{"compound": "Cs2PdPt2Se4", "space_group": "Fmmm", "method": "r²SCAN", "mean separation ⟨d⟩ between palladium and its 4 closest neighbors [Å]": 2.482}
{"compound": "K4PdPtS4", "space_group": "Cm", "method": "r²SCAN", "mean separation ⟨d⟩ between palladium and its 4 closest neighbors [Å]": 2.383, "mean separation ⟨d⟩ between platinum and its 4 closest neighbors [Å]": 2.374}